Calculated properties

Within HISS, monoclinic Zn2Ba3P4 (#12) is found to have a calculated E_g (direct) of 0.560 eV and an orientationally averaged effective hole mass (harmonic average) of 0.327 m₀.

Within PBEsol, GdSnAl3 (I4mm) (on the lattice of GdGaAl3) is found to have an average DOS within approximately ±0.2 eV of the Fermi level of 0.536 states/eV per atom, a spin polarisation near the Fermi level of -27.12 % and a maximum local spin moment of 6.935 Bohr magnetons.